Simulation summary

crystal; space group; system; theory; result
LaCuSn3; I4mm; -; LDA; density of states within about 0.2 eV of the Fermi level 0.462 states/eV per atom
Si5C; P3m1; +1.6% (0001) biaxial strain, out-of-plane dimension fixed; LDA; "density of states within about 0.2 eV of the Fermi level 0.121 states/eV per atom; energy relative to the unstrained cell 5.468 meV/atom; mean in-plane stress, positive in tension 3.390 GPa"
CuNO3; R-3c; -; vdW-DF2; elastic Debye temperature 326.4 K
SrThF6; Fm-3m; -; r2SCAN; "density 3.568 g/cm³; mean distance to the nearest neighbour 2.260 Å; lattice constant a 9.311 Å; mean distance from the Sr site to its 6 nearest neighbours 2.417 Å"